Formula, Case, Functional, Remark, Energy of the Mo interstitial or interstitialcy above the most stable state of Mo there [eV]
Mo diffusion along the coincidence interface of Ir(111) with O-terminated α-quartz SiO2(0001), "matched at 13:4 surface cells, rotated by 13.9°, SiO2 strained by -0.4% and -0.4%", RPBE, "the same calculation in r2SCAN missed its lab check; an idealized interface; metastable, as the host can rebuild around the defect", 0.83